Q: What does r2SCAN give for monoclinic Ca₅Au₆Ga₄ [No. 8]?
A: The DOS(E_F) is 0.46 per eV per atom.

Task: estimate the r2SCAN result for Mg3Ir2Si [Fd-3m].
Answer: DOS(E_F) 0.28 per eV per atom

Q: What does r2SCAN give for hexagonal Ca₃Mg [No. 194]?
A: The DOS(E_F) is 1.14 per eV per atom.

Q: What does r2SCAN give for hexagonal La₃PtCu₂In₃ [No. 189]?
A: The DOS(E_F) is 0.65 per eV per atom.